Simulation summary

Task: estimate the r2SCAN meta-GGA result for Cr_Mo (site 2 of 2) in VMo2TaS8 (Pmm2) (1 in 4).
Answer: electron spin polarization in an energy window around E_F -23.99 %, M_tot per cell 2.594 μB and maximum local spin moment 1.966 μB

Q: What does WC give for Mo4Rh5Zn(110) surface (P4/mmm) (3.9 Å film)?
A: The density of states N(E) averaged over approximately E_F ± 0.2 eV is 1.007 states/eV per atom.